crystal	space group	case	theory	remark	result
MgGaAlO4	#8	Pb atom occupying an Al lattice site (6-fold site), site fraction 1/8	PBEsol+U	-	net spin moment of the cell 0.926 μB; largest spin moment on one atom 0.240 μB
Rh4BiP3S4	#146	-	MACE-MPA-0+D3(BJ) (machine-learned potential)	-	bulk modulus 166 GPa
GaGeSb	P-3m1	-	HSE12	-	density of states within about 0.4 eV of the Fermi level 0.044 states/eV per atom
YSc2CuAl3Ge2	Amm2	(010) surface, 11.8 Å film	r2SCAN meta-GGA	-	surface energy 1.22 J/m2
Cs4KCuO2Se	#123	I atom occupying a Se lattice site, site fraction 1/4	r2SCAN meta-GGA	-	substitution energy 0.42 eV
Sn2PtS5Se	Cm	-	DFT (PBEsol)	doubtful: it includes the strain energy of another functional's geometry	formation energy -0.46 eV/atom
PdPt23Te12	#8	-	r2SCAN meta-GGA	-	lattice constant a 14.45 Å; lattice constant b 11.49 Å; lattice constant c 10.57 Å
BaCoTaO5(010)	#15	slab thickness = 9.5 Å	HSE03	-	largest spin moment on one atom 3.189 μB
KYIn2I6	R3	neutral Y-on-In antisite (site 1 of 2), 30-atom cell	r2SCAN meta-GGA	-	net spin moment of the cell 2 μB; largest spin moment on one atom 0.416 μB
Sr2PtZn(010)	#11	slab thickness = 8.8 Å	HSE12	-	work function 2.75 eV
GaAlS3	#62	-	DFT (PBEsol)	-	transverse speed of sound in a polycrystal 2.787 km/s; elastic Debye temperature 336.8 K
tetragonal diplatinum silicide	-	Re atom occupying a Pt lattice site, site fraction 1/16	r2SCAN meta-GGA	-	density of states within about 0.4 eV of the Fermi level 0.249 states/eV per atom
CaNb2IrPt	Fmm2	-	HSE06 hybrid DFT	-	theoretical band gap 0.00 eV
Dy2IrRu3Si4	C222	-	DFT (PBEsol)	-	formation energy -0.98 eV/atom
Ru2Al3	I4/mmm	Pt substituting for Ru, 1 in 10	HSE06 hybrid DFT	-	substitution energy -0.96 eV
ordered Cd0.25Zn0.75S0.5Te0.5(11-20)	#156	slab thickness = 4.1 Å	HISS+SOC	-	ionization energy 6.47 eV
GaB4AsP3Sb	#1	-	r2SCAN meta-GGA	-	formation energy -0.18 eV/atom
Sr2P(11-20)	#166	slab thickness = 8.9 Å	r2SCAN+rVV10	-	work function 2.51 eV
NiTa2O6	P42/mnm	V substituting for Ni, 1 in 4	AM05	doubtful: the moment doesn't fit the electron count, so bands are partly filled on this k-mesh	net spin moment of the cell 7.903 μB; largest spin moment on one atom 2.108 μB
Ba2TiTaO6	#225	neutral vacant Ti site, calculated in a cell of 40 atoms	rev-vdW-DF2	-	density of states within about 0.4 eV of the Fermi level 0.007 states/eV per atom
Ba3MgO	#221	-	SevenNet-0 (machine-learned potential)	-	bulk modulus 35 GPa
cesium tetrabromogallate (CsGaBr4)	#62	(100) surface, slab thickness = 12.2 Å	PET-MAD-S 1.6 (machine-learned potential)	-	surface energy 0.10 J/m2
BeCd4Te5	#44	-	r2SCAN meta-GGA	-	hole mass (harmonic mean over directions) 0.262 m_e
FePt8	-	(100) film, about 8 Å thick ({110} on the underlying cubic axes)	DFT (PBEsol)	-	density of states within about 0.2 eV of the Fermi level 1.337 states/eV per atom; spin polarisation near the Fermi level -3.10 %; largest spin moment on one atom 3.245 μB